Calculated properties

V3GaN (space group Cmcm), neutral V vacancy (site 1 of 2), 30-atom cell / r2SCAN / maximum change in position of a host atom: 0.137 Å
MgZn6O7 (space group Imm2), neutral O interstitial, 28-atom cell / r2SCAN / maximum change in position of a host atom: 0.697 Å
Zr4GaSnC2 (space group P-6m2, hexagonal), neutral Zr_Ga center, supercell size: 32 atoms / r2SCAN / maximum change in position of a host atom: 0.187 Å
CaLa3Fe4O12 (space group Pm, monoclinic), neutral V_O center (site 7 of 8), supercell size: 40 atoms / r2SCAN / maximum change in position of a host atom: 0.184 Å
AuZn (space group P213, cubic), neutral H_i center, supercell size: 32 atoms / r2SCAN / maximum change in position of a host atom: 0.100 Å
Ba4PdSeI2 (space group P2/m, monoclinic), neutral Pd_i center, supercell size: 32 atoms / r2SCAN / maximum change in position of a host atom: 0.476 Å
cubic perovskite thallium manganese chloride, neutral Li_i center, supercell size: 30 atoms / r2SCAN / maximum change in position of a host atom: 0.734 Å
Ni5Ga6 (space group C2/m, monoclinic), neutral O_i center, supercell size: 33 atoms / r2SCAN / maximum change in position of a host atom: 0.115 Å
SnSTe (space group C2), neutral O interstitial, 36-atom cell / HSE06 / maximum change in position of a host atom: 0.615 Å
Ag3Mn3VSe8 (space group R-3m), neutral V interstitial, 30-atom cell / r2SCAN / maximum change in position of a host atom: 0.165 Å
RaMnTeO6 (space group P312, trigonal), neutral Xe_i center, supercell size: 27 atoms / r2SCAN / maximum change in position of a host atom: 0.411 Å
potassium astatide (space group Fm-3m, cubic), neutral H_i center, supercell size: 32 atoms / r2SCAN / maximum change in position of a host atom: 0.059 Å
Zn3AsBr2I (space group Pm, monoclinic), neutral I_i center, supercell size: 28 atoms / r2SCAN / maximum change in position of a host atom: 2.372 Å
Ta3TiC2Sn2 (space group P3m1, trigonal), neutral N_i center, supercell size: 32 atoms / r2SCAN / maximum change in position of a host atom: 0.298 Å
Ba2ScHfO6 (space group Fm-3m), neutral O interstitial, 30-atom cell / r2SCAN / maximum change in position of a host atom: 0.680 Å
RhBi2 (space group P-1, triclinic), neutral O_i center, supercell size: 24 atoms / r2SCAN / maximum change in position of a host atom: 0.247 Å
TiCuAl4 (space group I4/mmm, tetragonal), neutral N_i center, supercell size: 24 atoms / r2SCAN / maximum change in position of a host atom: 2.434 Å
BaNpP2O8 (space group C2/c, monoclinic), neutral V_Ba center, supercell size: 48 atoms / PBEsol / maximum change in position of a host atom: 0.139 Å
Al3AsSb2 (space group P63mc), neutral Sb interstitial, 48-atom cell / r2SCAN / maximum change in position of a host atom: 1.662 Å
Hf3PtSe8 (space group P-3m1), neutral Hf interstitial, 36-atom cell / r²SCAN+D3(BJ) / maximum change in position of a host atom: 0.079 Å
TlGaO2 (space group Ima2, orthorhombic), neutral Ga_i center, supercell size: 32 atoms / r2SCAN / maximum change in position of a host atom: 0.993 Å
NaCaLuH6 (space group P-6, hexagonal), neutral He_i center, supercell size: 27 atoms / HSE06 / maximum change in position of a host atom: 0.388 Å
ordered Cs0.5Rb0.5InO (space group Cm, monoclinic), neutral H_i center, supercell size: 36 atoms / r2SCAN / maximum change in position of a host atom: 0.098 Å
YSeF (space group P4/nmm), neutral Se vacancy, 24-atom cell / r2SCAN / maximum change in position of a host atom: 0.056 Å
CaTi2IrO8 (space group Cmmm, orthorhombic), neutral O_i center, supercell size: 24 atoms / r2SCAN / maximum change in position of a host atom: 0.512 Å
In2Ga2N3As (space group Cm, monoclinic), neutral V_In center (next to 2 N), supercell size: 32 atoms / r2SCAN / maximum change in position of a host atom: 0.545 Å
CuAu2Te4 (space group C2/m, monoclinic), neutral B_i center, supercell size: 28 atoms / PBEsol / maximum change in position of a host atom: 0.730 Å
LaTaN2O (space group Pmc21, orthorhombic), neutral V_N center (4-fold site), supercell size: 40 atoms / r2SCAN / maximum change in position of a host atom: 0.427 Å
Cs2AuBr7 (space group I4/mmm, tetragonal), neutral Br_i center, supercell size: 30 atoms / r2SCAN / maximum change in position of a host atom: 0.728 Å
Ni4ZnO8 (space group R-3m, rhombohedral), neutral Li_i center, supercell size: 26 atoms / r2SCAN (remark: not the ground state) / maximum change in position of a host atom: 0.163 Å
Zn6S5Se (space group C222, orthorhombic), neutral O_i center, supercell size: 24 atoms / HSE06 / maximum change in position of a host atom: 0.488 Å
La2Pd2Au3 (space group C2/m, monoclinic), neutral B_i center, supercell size: 28 atoms / r2SCAN / maximum change in position of a host atom: 0.595 Å